* Hf2TiC3 (hafnium titanium carbide) in P-3m1, temperature: 2000, phases: crystal: r2SCAN V_cryst (AIMD, 2000 K) 12.33 Å^3/atom